When HfTa5Mn6 (Cmmm, #65) is calculated with PBEsol, the energy of formation is -0.27 eV per atom.
We ran TPSS on ordered HgSe0.2Te0.8 (I-4, #82) (remark: doubtful: it includes the strain energy of another functional's geometry) and found that its energy of formation is -0.13 eV per atom.